Simulation summary

Calculations on Ru(cod)(CO)3 adsorbed on Ru(0001) precovered with 7.5 NH per nm² (1.59 nm² cell, cod: 1,5-cyclooctadiene) with r2SCAN+rVV10//rev-vdW-DF2 (remark: the same calculation in rev-vdW-DF2 missed its lab check on clean surfaces; it may split as it lands; a ligand is bound by another atom than usual; the layer has a lower arrangement that the search missed) yield a shift in adsorption energy vs. the clean surface (positive if weaker) of 0.89 eV. Calculations on TiI4 adsorbed on Si-terminated C54-TiSi2(111) precovered with 17.6 H per nm² (1.36 nm² cell) with RPBE//rev-vdW-DF2 (remark: the same calculation in rev-vdW-DF2 missed its lab check on clean surfaces; the surface itself rearranges; it may split as it lands; an adsorbed state may be short-lived; the layer has a lower arrangement that the search missed; the search may have missed a lower arrangement of the layer; may include a further rebuilding of the surface; it binds differently on the clean surface) yield a shift in adsorption energy vs. the clean surface (positive if weaker) of 0.39 eV. With RPBE//rev-vdW-DF2, we obtain for MoCp2Cl2 adsorbed on Mo(110) precovered with 24.0 B per nm² (surface cell area 1.75 nm²) (remark: the same calculation in rev-vdW-DF2 missed its lab check on clean surfaces; an adsorbed state may be short-lived; it may split as it lands; the search may have missed a lower arrangement of the layer; the clean surface was searched harder than the layer; it binds differently on the clean surface) a shift in adsorption energy vs. the clean surface (positive if weaker) of 0.27 eV. With rev-vdW-DF2, we obtain for SiH3N(CH3)2 adsorbed on Si-terminated Mo3Si(110) precovered with 16.3 O per nm² (surface cell area 1.35 nm²) (remark: this method missed its lab check on clean surfaces; the surface itself rearranges; the layer rearranges into a lower form than its reference; it may split as it lands; the search may have missed a lower arrangement of the layer; may include a further rebuilding of the surface; it binds differently on the clean surface) a shift in adsorption energy vs. the clean surface (positive if weaker) of 0.04 eV. With rev-vdW-DF2, we obtain for Al(C2H5)3 adsorbed on Al-terminated RuAl(100) precovered with 5.6 Cl per nm² (1.07 nm² cell) (remark: this method missed its lab check on clean surfaces; the search may have missed a lower arrangement of the layer; it binds differently on the clean surface) a shift in adsorption energy vs. the clean surface (positive if weaker) of -0.07 eV. Calculations on CH3 on Rh(211) in the presence of preadsorbed EtCp (1.7 ligands/nm²) (surface cell area 1.78 nm²) with RPBE//rev-vdW-DF2 (remark: the same calculation in rev-vdW-DF2 missed its lab check on clean surfaces; the clean surface's cell may differ in width) yield a shift in adsorption energy vs. the clean surface (positive if weaker) of 0.05 eV. With r2SCAN+rVV10//rev-vdW-DF2, we obtain for adsorbed SiHI2 on tetragonal MoSi2(112) (Si termination, 6.5 Br/nm² preadsorbed) (surface cell area 1.24 nm²) (remark: the same calculation in rev-vdW-DF2 missed its lab check on clean surfaces; the surface itself rearranges; the layer rearranges into a higher form than its reference, and a lower one may exist; an adsorbed state may be short-lived; the layer has a lower arrangement that the search missed) a shift in adsorption energy vs. the clean surface (positive if weaker) of 1.16 eV. With RPBE//rev-vdW-DF2, we obtain for Si3H8 on N(CH3)2-covered, Si-terminated TaSi2(10-12) (N(CH3)2 coverage 3.9 nm⁻²) (surface cell area 1.53 nm²) (remark: the same calculation in rev-vdW-DF2 missed its lab check on clean surfaces; an adsorbed state may be short-lived; it may split as it lands; it binds differently on the clean surface) a shift in adsorption energy vs. the clean surface (positive if weaker) of 0.48 eV. With r2SCAN+rVV10//rev-vdW-DF2, we obtain for Cu(acac)2 adsorbed on Al-terminated θ-CuAl2(001) precovered with 1.6 acac per nm² (1.83 nm² cell, acac: acetylacetonate) (remark: the same calculation in rev-vdW-DF2 missed its lab check on clean surfaces; the surface itself rearranges; the layer rearranges into a higher form than its reference, and a lower one may exist; an adsorbed state may be short-lived; it may split as it lands; the clean surface was searched harder than the layer) a shift in adsorption energy vs. the clean surface (positive if weaker) of 0.55 eV. Calculations on Al(CH3)3 adsorbed at Al/Ni-terminated NiAl(110) with 3.0 nm⁻² of pre-adsorbed Me-amd (1.64 nm² cell, Me-amd: N,N'-dimethylacetamidinate) with rev-vdW-DF2 (remark: this method missed its lab check on clean surfaces; the clean surface's cell may differ in width; it binds differently on the clean surface) yield a shift in adsorption energy vs. the clean surface (positive if weaker) of 0.47 eV. Calculations on SiH2I2 adsorbed on Si-terminated NbSi2(10-12) precovered with 6.5 Br per nm² (surface cell area 1.53 nm²) with r2SCAN+rVV10//rev-vdW-DF2 (remark: the same calculation in rev-vdW-DF2 missed its lab check on clean surfaces; the surface itself rearranges; an adsorbate has partly split; an adsorbed state may be short-lived; it may split as it lands; it binds differently on the clean surface) yield a shift in adsorption energy vs. the clean surface (positive if weaker) of 1.11 eV. Calculations on AlH3(N(CH3)3) adsorbed on Al/Sc-terminated Al3Sc(111) precovered with 2.5 acac per nm² (2.03 nm² cell, acac: acetylacetonate) with r2SCAN+rVV10//rev-vdW-DF2 (remark: the same calculation in rev-vdW-DF2 missed its lab check on clean surfaces; it may split as it lands; an adsorbed state may be short-lived; the clean surface's cell may differ in width) yield a shift in adsorption energy vs. the clean surface (positive if weaker) of 0.74 eV.